DFT results

crystal  space group  system  functional  result  lab value
Ba3AuIn  Fmmm, #69  -  DFT (r2SCAN)  volume per atom 38.3 Å³ per atom  -
Ti2InC MAX phase  -  -  DFT (r2SCAN)  theoretical E_gap 0.00 eV  band gap 0 eV (a metal, no gap)
Pt3Bi2S2  I2_13, #199  -  DFT (r2SCAN)  magnetic moment 0.00 Bohr magnetons per atom  -
LaAlSi  I4_1md, #109  -  DFT (r2SCAN)  volume per atom 22.9 Å³ per atom  -
CaMg17Zn18Se18S18  P3m1  (10-10) surface  DFT (r2SCAN)  surface energy σ 0.49 J/m²  -
Bi3O3S  R-3, #148  -  r²SCAN+rVV10  ΔEf -0.98 eV/atom  -
Zr2Co2In  P4/mbm  -  DFT (r2SCAN)  theoretical density 7.92 g cm⁻³; density of states at the Fermi level 0.73 per eV per atom  -
NaCN2H (102) surface  Pbcm, #57  -  DFT (r2SCAN)  IP 4.90 eV  -
CoAl15Sb12As4  R3m  -  r²SCAN+rVV10  theoretical density 4.24 g cm⁻³; decomposition energy (negative if stable) 91 meV/atom; atomization energy per atom 3.59 eV/atom; density of states at the Fermi level 0.11 per eV per atom  -
LiSn3Te4 (201) surface  Cmmm, #65  -  r²SCAN+rVV10  E_vac − EF 4.72 eV  -
Cu8HfSn3S12  P1, #1  -  B3LYP  volume per atom 21.5 Å³ per atom  -
CaCu  P2_1/m, #11  -  DFT (r2SCAN)  magnetic moment 0.00 Bohr magnetons per atom  -
Fe8Ga  I4/mmm  (110) surface  the study of adsorption in BEEF-vdW (on RPBE's structures)  standard deviation of the oxygen adsorption energy over the BEEF-vdW ensemble 0.21 eV  -
MgCd3Se4  P-43m  -  hybrid DFT (HSE06)  ΔEf -0.92 eV/atom  -
HfTi3C2  P-3m1, #164  -  DFT (r2SCAN)  ΔEf -0.69 eV/atom  -
Ba4PtO6  R-3c  -  hybrid DFT (HSE06)  theoretical direct band gap 3.54 eV; theoretical band gap with SOC 3.41 eV  -
Hf3C2O  C2/m, #12  Si interstitial (Si_i)  DFT (r2SCAN)  interstitial silicon binding energy -4.03 eV; relaxation volume Ω_rel of an interstitial silicon atom 21.5 Å³; change in total magnetic moment of the cell on adding one Si atom 0.00 Bohr magnetons  -
Al2V4O9 (112) surface  C2/c, #15  -  r²SCAN+U  Ead of H2O on a metal(loid) cation -1.25 eV; Ead of NH3 on a metal(loid) cation -1.40 eV; adsorption energy difference (H2O minus NH3) at a metal or metalloid cation site 0.15 eV  -
Hf3Cu2Ge3 (130) surface  Cmcm, #63  -  RPBE  nitrogen adsorption energy calculated with the RPBE functional -2.51 eV  -
KSnO2  P-1, #2  -  DFT (r2SCAN)  modulus of rigidity (G) 20 GPa; Young's modulus 51 GPa  -
Y3SnN2  P6_3/mmc, #194  -  r²SCAN+rVV10  ΔEf -1.60 eV/atom  -
Ag2W2O7  P-1, #2  -  r²SCAN+rVV10  magnetic moment 0.00 Bohr magnetons per atom  -
Ag4Sn  P21/m  -  r²SCAN+rVV10  bulk modulus 101 GPa  -
La3Cu4Ga4  Immm, #71  -  DFT (r2SCAN)  ΔEf -0.48 eV/atom  -